First-principles data

* zinc-blende InAs in F-43m, Mo on In's site, charge +1, 2 unpaired electrons: GGA-PBEsol (remark: the host's gap nearly or wholly closes in this functional) Mo self-force constant (same in all directions) 14.2 eV/Å²